Relaxed structures from a DFT study of Hf on Si's site next to Hf on Si's site in SiO2 (P3221)

They can include metastable forms, forms that only their symmetry keeps from distorting, and reference structures, such as a clean host or a free molecule. Many lattices were held, and may come from another functional. Learned potentials proposed many of the starting structures, and made any amorphous part.

A supercell with the defect (2 Hf, 96 O and 46 Si atoms, charge -1, net moment 1 μB), relaxed in HSE06:
144
Lattice="-12.2981 4.2602 0 -2.4596 -12.7805 0 7.3788 4.2602 10.8321" pbc="T T T"
Si -5.997 -10.5 0.002
Si -8.497 -6.281 0.022
Hf -13.419 -6.061 0.009
Si -11.061 -2.073 0.038
Si -8.536 2.17 0.08
O -7.036 -5.976 0.634
O -2.214 -6.002 0.6
O -11.977 2.403 0.598
O -7.033 2.354 0.634
O -4.552 -10.219 0.655
O -9.617 -1.81 0.695
O -4.64 -1.836 0.662
O -11.69 -5.605 0.855
O -7.122 -2.503 1.136
O -2.161 -2.523 1.145
O -9.408 -6.833 1.232
O -4.619 -6.748 1.159
O -12.085 -2.551 1.188
O -9.513 1.596 1.245
O -4.54 1.785 1.17
O -2.165 -10.996 1.514
Si -6.069 -6.499 1.814
Si -1.256 -6.538 1.786
Si -8.558 -2.26 1.82
Si -3.614 -2.315 1.813
Si -10.989 1.941 1.794
Si -6.011 1.956 1.797
Si -3.68 -10.753 1.918
Si -10.845 -6.462 1.887
O -6.599 -7.881 2.446
O -1.841 -7.903 2.422
O -11.568 -7.832 2.364
O -1.872 0.649 2.419
O -4.101 -3.69 2.5
O 0.738 -3.665 2.466
O -9.016 -3.639 2.508
O -6.496 0.574 2.468
O -8.469 -1.101 2.937
O 1.359 -1.13 2.885
O -5.996 3.103 2.929
O -6.007 -5.392 2.986
O -1.152 -5.425 2.957
O -3.58 -1.206 2.986
O -3.739 -9.635 3.096
O -10.665 -5.573 3.23
Si -10.03 4.305 3.513
Si -7.542 -8.529 3.585
Si -2.712 -8.519 3.642
Si -0.187 -4.312 3.611
Si -7.515 0.021 3.588
Si -2.681 -0.032 3.619
Si -9.847 -4.291 3.726
Si -5.069 -4.27 3.661
O -8.517 -7.41 4.213
O 1.333 1.14 4.229
O -8.423 1.199 4.203
O -3.591 -7.367 4.33
O -10.858 -3.2 4.337
O -1.094 -3.165 4.284
O -5.986 -3.102 4.286
O -3.614 1.061 4.339
O -1.706 -9.141 4.744
O 0.768 -4.957 4.738
O -1.62 -0.62 4.683
O -4.145 3.609 4.733
O -9.088 3.69 4.669
O -6.631 -0.606 4.769
O -4.191 -4.905 4.854
O -8.826 -4.827 4.857
Si -8.526 2.347 5.333
Si -8.499 -6.313 5.399
Si 1.331 -6.291 5.442
Si -6.062 -1.952 5.423
Si -1.11 -1.977 5.376
Si -3.665 2.242 5.435
Si 1.268 2.254 5.388
Si -3.652 -6.272 5.511
O -7.075 2.709 5.943
O -7.012 -6.283 5.986
O 0.353 -1.743 6.001
O -4.586 -1.619 5.984
O -2.175 -6.018 6.103
O -9.517 -1.739 6.068
O -2.22 2.477 6.105
O 2.71 2.499 6.061
O 2.797 -2.426 6.517
O 0.253 1.746 6.535
O -7.103 6.044 6.537
O 0.303 -6.769 6.59
O -7.05 -2.425 6.61
O -2.108 -2.378 6.564
O -4.701 1.786 6.582
O -4.601 -6.824 6.696
Si -3.6 -2.193 7.135
Si -6.185 2.064 7.128
Si -6.126 -6.761 7.246
Si -1.145 -6.508 7.243
Si 1.345 -2.22 7.182
Si -1.176 1.988 7.233
Si 3.751 2.032 7.2
Si -8.516 -2.209 7.264
O -4.15 -3.6 7.63
O -6.902 0.699 7.561
O -9.065 -3.612 7.832
O 0.826 -3.599 7.837
O -4.172 4.577 7.784
O -1.666 -7.876 7.907
O -1.672 0.614 7.906
O 3.258 0.656 7.88
O 1.387 -1.097 8.341
O 3.834 3.162 8.346
O -6.306 -5.742 8.449
O -1.034 -5.37 8.375
O 3.712 -5.306 8.383
O -3.561 -1.135 8.363
O -6.133 3.028 8.422
O -1.053 3.108 8.384
Si -7.683 0.194 8.887
Si 2.352 -8.52 9.011
Si -0.084 -4.241 9.01
Si 2.289 0.05 9.018
Si -5.124 4.137 9.019
Si -0.147 4.26 9.048
Hf -5.327 -4.16 9.068
Si -2.613 -0.031 9.051
O -6.787 -2.952 9.431
O 3.64 -2.931 9.52
O 1.321 1.188 9.62
O -6.024 5.32 9.641
O 1.444 -7.389 9.707
O -1.019 -3.121 9.681
O -3.56 1.092 9.7
O -1.124 5.349 9.703
O -6.604 -0.127 10.013
O 5.72 3.564 10.143
O 0.856 -4.877 10.155
O -1.678 -0.662 10.201
O -4.209 3.556 10.211
O 0.8 3.659 10.213
O 3.169 -0.513 10.25
O -4.157 -4.953 10.416
Si 3.697 -1.938 10.794
Si 6.232 2.189 10.794
Si 1.283 2.256 10.831
